1. Cd2In3AlO8 (R-3m): HSE06@PBE theoretical band gap 2.66 eV